First-principles data

* tungstenite (WS₂) [P6₃/mmc, no. 194], Cl-Ta pair (Cl_S–Ta_W), 2H polytype, at the measured lattice, charge 0, atom: Cl with 2 W at 2.47 Å, 1 Ta at 2.50 Å and 4 S at 3.14 to 3.17 Å, part of the defect: HSE06 ΔSCF on r²SCAN geometries (remark: such values missed their lab check, which had only other elements) core-level Cl 2p binding-energy shift (relative to Cl on S's site at charge +1) -0.60 eV